Computed values

1. Cs₃BrI₂ [No. 12], ε_biax = +3% in the (010) plane: DFT (PBEsol) (remark: doubtful) hole effective mass mh* harmonically averaged over directions 1.125 m_e
2. SnGeO2 [P4/nmm]: DFT-LDA (remark: doubtful) hole effective mass mh* harmonically averaged over directions 0.674 m_e
3. BeCd₃S₂Se₂ [No. 156], ε_biax = -0.5% in the (11-20) plane: PW91 hole effective mass mh* harmonically averaged over directions 0.372 m_e
4. periclase (MgO): AM05 hole effective mass mh* harmonically averaged over directions 0.828 m_e
5. CuCrO₂ [No. 12], +2.4% uniaxial deformation along [001], cell otherwise fixed: DFT (r2SCAN) (remark: doubtful: the k-points may have missed a band edge, or a crossing of bands) hole effective mass mh* harmonically averaged over directions 2.445 m_e
6. norsethite BaMgC₂O₆ [No. 166], ε_biax = +0.75% in the (10-10) plane: DFT (r2SCAN) hole effective mass mh* harmonically averaged over directions 1.868 m_e
7. In3AlO6 [R3], +1.6% biaxial strain in the (0001) plane, other dimensions held: DFT (PBEsol) (remark: doubtful) hole effective mass mh* harmonically averaged over directions 2.593 m_e
8. ScPtSb [No. 216], at the lattice parameters of ScNiSb: DFT (r2SCAN) hole effective mass mh* harmonically averaged over directions 0.277 m_e, isotropic shear modulus μ (Hill approximation) 78.03 GPa, isotropic Young's modulus in the Voigt–Reuss–Hill (VRH) scheme 209.3 GPa, second-order elastic constant C11 306.5 GPa, second-order elastic constant C12 175.7 GPa
9. ordered Ge₀.₆₂₅Si₀.₃₇₅ [No. 160]: DFT-LDA hole effective mass mh* harmonically averaged over directions 0.108 m_e
10. Ba₂InNbO₆ [No. 123], (001) biaxial strain, ε∥ = +3%, ε⊥ = 0: DFT (PBEsol) (remark: doubtful) hole effective mass mh* harmonically averaged over directions 0.682 m_e
11. CaCl₂, 2D form, uniaxial strain εyy = -1.5%, y in-plane and ⊥ shortest lattice vector: DFT (PBEsol) (remark: doubtful) hole effective mass mh* harmonically averaged over directions 3.016 m_e
12. trigonal Se [P3121], +2% uniaxial strain along [11-20], other dimensions held: DFT-LDA (remark: doubtful: it relaxed to a cell whose proportions differ from the given one's by over 8%) hole effective mass mh* harmonically averaged over directions 0.160 m_e, ΔE vs. the undeformed cell 1.043 meV atom⁻¹, stress along the uniaxial loading direction (positive for tension) 0.926 GPa [experimental value: unstrained Se (trigonal, P3121): hole mass 1.4 m_e (density-of-states)]